At the PET-OMat-S (machine-learned potential) level, Fe₃YLa₂Si₆ (#12) shows a shear modulus (Hill average) of 51.80 GPa, a Young's modulus (Hill average) of 133.8 GPa, a highest zone-centre vibration of the computed cell of 362.1 cm⁻¹, an energy of mixing from LaFeSi2 and YFeSi2 in the R-3m structure of 12.25 meV/atom, a Poisson's ratio (Hill average) of 0.292 and a longitudinal speed of sound in a polycrystal of 5.655 km/s.

According to GGA-PBEsol, sodium tellurate (Na₂TeO₄) (#121) has a shear modulus (Hill average) of 5.72 GPa, a Young's modulus (Hill average) of 15.83 GPa, an elastic constant C11 of 37.77 GPa, an elastic constant C12 of 22.82 GPa and an elastic constant C13 of 20.22 GPa.

At the MACE-MPA-0 (machine-learned potential) level, BaMg3Se4 (P63/mmc) shows a shear modulus (Hill average) of 29.84 GPa, a Young's modulus (Hill average) of 75.41 GPa, an elastic constant C11 of 88.58 GPa, an elastic constant C12 of 37.67 GPa, an elastic constant C13 of 30.93 GPa and an elastic constant C33 of 102.2 GPa.

At the HSE level, V₃Ta₄ (#191) shows a shear modulus (Hill average) of 59.81 GPa, a Young's modulus (Hill average) of 164.1 GPa, an elastic constant C11 of 271.6 GPa, an elastic constant C12 of 187.1 GPa, an elastic constant C13 of 164.9 GPa and an elastic constant C33 of 342.4 GPa.

According to GGA-PBEsol, TiSc₂SrO₆ (#164) has a shear modulus (Hill average) of 40.43 GPa, a Young's modulus (Hill average) of 111.3 GPa, an elastic constant C11 of 191.3 GPa, an elastic constant C12 of 119.1 GPa and an elastic constant C13 of 124.3 GPa.

According to PET-OMat-S (machine-learned potential), Hf₂CuAs₃ (#115) has a shear modulus (Hill average) of 32.41 GPa, a Young's modulus (Hill average) of 88.43 GPa, an elastic constant C11 of 155.9 GPa, an elastic constant C12 of 93.63 GPa, an elastic constant C13 of 82.05 GPa and an elastic constant C33 of 149.6 GPa.

At the LDA level, CsClI6 (R-3m) shows a shear modulus (Hill average) of 6.49 GPa, a Young's modulus (Hill average) of 17.05 GPa, a Poisson's ratio (Hill average) of 0.314, a longitudinal speed of sound in a polycrystal of 2.269 km/s and a transverse speed of sound in a polycrystal of 1.181 km/s.

At the GGA-PBEsol level, aluminum niobate (AlNbO₄) (#216) shows a shear modulus (Hill average) of 20.51 GPa, a Young's modulus (Hill average) of 57.46 GPa, an elastic constant C11 of 113.9 GPa, an elastic constant C12 of 87.63 GPa and an elastic constant C44 of 27.69 GPa.